Computed values

Formula; Theory; Remark; Formation energy referenced to gas-phase CH4, NH3 and H2 [eV]
CH3N on Ir(111); rev-vdW-DF2; this method missed its lab check; 0.34